First-principles data

crystal, case, functional, remark, result
low-density non-crystalline InGaZnO4 (mass density 5.24 g/cm³), "In atom (neighbours O at 2.02, 2.11, 2.11 and 2.19 Å; nearest metal Ga at 3.12 Å; 1.82 Å from the defect) at an O vacancy holding one H (charge 0; as H on metal; the missing O was bonded to 2 In and 1 Zn; nearest metals In at 1.8 Å, In at 1.9 Å, Zn at 2.2 Å, Zn at 2.5 Å and In at 3.5 Å)", LAK on r²SCAN geometries, not checked against measurements; a learned potential made the glass; the isotropic part lacks core polarization; this form is never the stable one in HSE06, isotropic ¹¹⁵In HFCC 524 MHz; weakest principal hyperfine coupling to the indium-115 nucleus 475 MHz; principal hyperfine parameter Aii of ¹¹⁵In (second largest in magnitude) 481 MHz; ¹¹⁵In A-tensor principal value (largest by absolute value) 615 MHz
4H-SiC, "pair made of nitrogen at an interstitial site and the carbon self-interstitial, 4H polytype, charge +1, Cs symmetry, local vibrational mode: the 3rd highest of 5", HSE06 at r²SCAN's lattice, -, vibrational frequency in the harmonic approximation 1298 cm-1